First-principles data

Compound, Symmetry, Case, Functional, E_vac − E_VBM [eV]
SnZn₂GeN₄, "I-4, #82", "(001) surface plane, outermost layer Sn (out of ZnSn), subsurface 2 N, from the bulk band edges", DFT-HSE06, 5.79
Ba2IrO5, Pnma, "(101) surface, ending in 2 O over Ba, from the bulk band edges", DFT-r2SCAN, 4.37
TeSe₂, "R-3m, #166", "(10-17) surface plane, outermost layer Se, subsurface Te, from the bulk band edges", r2SCAN+rVV10, 5.26
calcium indium tin oxide (CaIn₂SnO₆), "R3, #146", "(11-20) surface plane, outermost layer O, subsurface O, O and CaIn₂Sn, from the bulk band edges", DFT-HSE06, 7.71
intermetallic ZrCoBi, "F-43m, #216", "(100) surface plane, outermost layer a half layer of Co, subsurface ZrBi, from the bulk band edges", DFT-HSE06, 4.16
chalcopyrite AlCuS₂, -, "(110) surface plane, outermost layer AlCuS2, subsurface AlCuS2, from the bulk band edges", DFT-r2SCAN, 5.60
normal spinel TiMg₂O₄, "Fd-3m, #227", "(100) surface plane, outermost layer a half layer of Mg₂O₄, subsurface Ti, from the bulk band edges", DFT-r2SCAN, 9.23
palmierite-type Sr₃P₂O₈, -, "(10-11) surface plane, outermost layer a half layer of Sr, subsurface Sr and O, from the bulk band edges", DFT-r2SCAN, 4.76
LaPS, Pnma, "(001) surface, ending in S over S and La, from the bulk band edges", DFT-r2SCAN, 5.09
indium aluminum nitride (In₃AlN₄), "Cm, #8", "(010) surface plane, outermost layer In₃AlN₄, subsurface In₃AlN₄, from the bulk band edges", DFT-r2SCAN, 5.39
defect chalcopyrite Ga₂ZnSe₄, -, "(102) surface plane, outermost layer ZnGa₂Se₃, subsurface Se, from the bulk band edges", DFT-HSE06, 6.58
YSeF, P21/m, "(012) surface, ending in F over Se, from the bulk band edges", DFT-HSE06, 6.26